Simulation summary

[DFT (PBE)] YScAlN3 (space group C2/m), neutral Al-on-Sc antisite (site 2 of 2), 36-atom cell: mean outward shift of the defect site's first shell of neighbours = -0.057 Å, largest shift of a host atom = 0.063 Å
[WC] TiVSi4 (space group No. 22), (110) slab, t_film = 4.0 Å (remark: doubtful: it includes the strain energy of another functional's geometry): surface energy = 2.12 J/m2
[DFT (r2SCAN)] VWCrN3 (space group P3m1): lattice constant a = 2.788 Å, lattice constant c = 8.051 Å
[PBE+D3(BJ)] wurtzite GaN (space group P63mc), (10-10) surface, 11.2 Å film: calculated band gap = 1.46 eV; vs measured: bulk GaN (hexagonal, P63mc): band gap 3.4 eV